Computed values

## the gas-phase dissociation TaF5(NCMe) → TaF4(NCMe) + F, NCMe: acetonitrile
ωB97M-V//ωB97X-D3(BJ) results
remark: not checked against measurements
bond dissociation energy D_0: 6.20 eV

## SiFCH3* → SiCH3* + F* on the Si-terminated C54-TiSi2(111) surface
r²SCAN+rVV10//rev-vdW-DF2 results
remark: not checked against measurements
reaction energy at infinite separation of the adsorbed species: 0.39 eV

## the gas-phase dissociative electron attachment e⁻ + (CF3)2CHOH → CF3CH(CF2)OH + F⁻, parent molecule: hexafluoroisopropanol
B2GP-PLYP-D3(BJ)//ωB97X-D3(BJ) results
remark: not checked against measurements
thermodynamic energy threshold E_thr at 0 K: 1.86 eV

## Si–C bond-breaking reaction of Si(OH)3-CH2SiH3 (a cluster modeling SiC or SiCO) with F⁻ in water, 1 M etchant, 4 more waters treated explicitly, associative channel
ωB97M-V/C-PCM//B3LYP-D4 results
remark: this method missed its lab check; the change with temperature is unreliable
base-10 logarithm of the per-bond Eyring rate in s⁻¹ at 80 °C and an etchant concentration of 1 mol L⁻¹: -7.8

## InGaZnO4 in a low-density amorphous state at 5.53 g/cm³, O atom (bonded to 2 In and 1 Ga; 2.61 Å from the defect) at interstitial H (charge -1; as a hydroxyl; nearest metals In at 2.5 Å, Ga at 2.5 Å, Ga at 2.6 Å, Zn at 2.6 Å and In at 3.1 Å)
LAK on r²SCAN geometries results
remark: such values missed their lab check; a learned potential made the glass; metals trap two of the electrons, and in HSE06 such forms are almost never as stable as charge +1; includes a lasting rearrangement of the glass
¹⁷O C_Q: 4.64 MHz

## subsurface nitrogen occupying an interstitial position in Ir(111), N coverage of 1.7 atoms/nm², most favorable site 2.15 to 4.3 Å beneath the surface
rev-vdW-DF2 results
remark: this method missed its lab check on pure metals
absorption energy of N relative to NH3(g) − 3/2 H2(g) (negative = exothermic): 3.60 eV
relative energy vs. surface N: 3.04 eV

## L21 SnTiNi2, geometry optimized at the r²SCAN level
LAK + Boltzmann transport with a constant relaxation time results
remark: the same calculation in r2SCAN missed its lab check on Hall coefficients for a constant mean free path; the lattice has imaginary phonons at 295 K in one or more functionals
normal Hall coefficient at 295 K (low field, negative for n-type conduction): 2.04 ×10⁻¹⁰ m³/C

## the aqueous cleavage of the Ge-Si bond of Ge(OH)2F-SiH3 (a cluster model of SiGe) by HF, 3 further explicit waters, etchant at 1 mol/L, associative path
PBE0-D3(BJ)/SMD//B3LYP-D4 results
remark: this method missed its lab check; ωB97M-V's barriers for Ge and SiGe are far above those from measured etch rates
effective activation Gibbs energy at 25 °C (maximum rise above the lowest preceding minimum, reactants included): 187.8 kJ mol⁻¹
base-10 logarithm of the per-bond Eyring rate in s⁻¹ at 25 °C and an etchant concentration of 1 mol L⁻¹: -20.1

## adsorbate-free Rh(111), Cl atom (bonded to Zr, and to Rh of the surface; one of 4 alike) of intact adsorbed ZrCl4, at a coverage of 1.01/nm²
r²SCAN ΔSCF on r²SCAN+rVV10 geometries results
remark: its lab check passed, but had no case like this
Cl 2p3/2 binding energy (referenced to the Fermi level, calibrated to one measured line): 198.34 eV

## rutile TiO2 with 2 Ti replaced by Sc and 1 oxygen vacancy in a supercell of 8 formula units, (110) film with in-plane lattice fixed to SnO2, most favorable arrangement found, space group Cm, No. 8
r²SCAN+rVV10 results
remark: not checked against measurements; for one orientation of the dopants
CN_eff(Sc): 5.9
greatest distance of any Sc atom from its ideal site: 0.09 Å
greatest distance of any O atom from its ideal site: 0.20 Å

## diamond cubic Si [Fd-3m], C interstitial complexed with a substitutional Pt impurity, charge +1, spin 1/2, about Cs symmetry, nucleus: Si with 4 Si at 2.32 to 2.36 Å, 3.29 Å from the atom with the most spin, mean of 2 alike
HSE06 hybrid DFT results
Voronoi spin population of the atom: 0.043 electrons
spin-up minus spin-down s occupation in the atom's PAW sphere: 0.005 electrons
p-orbital spin population in the atom's PAW sphere: 0.018 electrons
atomic d spin population ρd (PAW sphere): 0.001 electrons

## β-Si3N4(0001) with 6.0 NH2 and 6.0 NH per nm², band of the wag of NH2 bonded to Mo (mixed with the Mo-N stretch of NH2 bonded to Mo; one mode per cell) at the reacting site after the step N-MoCl4* + NH3 → N-MoCl3(NH2)* + HCl (earlier: MoCl5 binds at N-H and loses Cl as HCl; one surface proton had also moved), 1.5 nm² cell
rev-vdW-DF2 results
remark: not checked against measurements; the product may have lower forms; less sure, as it couples to atoms that were held
infrared intensity per cell for polarization perpendicular to the surface: 10 km/mol